Calculated properties

Ta5N6 (P63/mcm), bismuth hopping between interstitial positions | r²SCAN (remark: not checked against measurements; the ideal crystal is unstable in this method) | ΔE (true interstitial − most stable form, on a host atom's site) 0.22 eV
WN (Pm-3m), osmium hopping between interstitial positions | RPBE on r2SCAN geometries (remark: not checked against measurements; a lower, disordered structure isn't counted) | ΔE (true interstitial − most stable form, on a host atom's site) 0.32 eV